Computed values

Compound & Case & Method & Remark & Free-surface segregation energy from a substitutional site in bulk Rh (negative if bound) (solute at its most stable site on either fracture surface) [eV] \\
\hline
Zr at the Σ5 (001) twist grain boundary in fcc Rh & one solute atom per 0.72 nm² & r²SCAN & not checked against measurements & -0.43 \\